First-principles data

Q: What does transition-state theory on optB88-vdW//r²SCAN+rVV10 give for (2,4-dimethylpentadienyl)(ethylcyclopentadienyl)ruthenium adsorbed on a full inhibitor layer of ethanol (bound by EtOH → C2H5O* + ½ H2; 5.7 per nm²), less one molecule per cell, on clean Ru(0001) surface (in-plane cell area 1.57 nm², pressure of the gas 10 Pa) (remark: not checked against measurements; with estimated vibrations)?
A: The log10(equilibrium coverage) of the molecularly adsorbed species at 250 °C, as a fraction of sites and with reactions neglected is -8.3.

Q: What does RPBE//r²SCAN+rVV10 give for (cyclopentadienyl)tris(dimethylamido)hafnium adsorbed on Mo(110) with a (2×1) array of threefold-coordinated O adatoms at a coverage of 0.5 ML (A = 1.12 nm² per cell) (remark: not checked against measurements; crowded by its periodic images)?
A: The adsorption energy for molecular (undissociated) adsorption, negative if favorable is 1.95 eV.